Calculated properties

| Compound | Case | Theory | Remark | E$_B$(Al 2p3/2) (adsorbate-free surface E$_{vac}$ = 0, calibrated to one experimental line) [eV] |
|---|---|---|---|---|
| bare, unpassivated (0001) surface of the α polymorph of Al$_2$O$_3$ | surface Al atom (bonded to 3 O, and to N of the adsorbate; 0.5 Å above the adsorbate-free surface's top heavy atom) beside the adsorbed product of the step SiH3* → SiH2* + H* (earlier: SiH3(NiPr2) dissociates at its bond to NiPr2), surface concentration Γ = 0.73 nm⁻² | PBEsol ΔSCF on r2SCAN+rVV10 geometries | its lab check passed, but had no case like this; its calibration, in a metal, may not carry over; the product may have lower forms | 78.24 |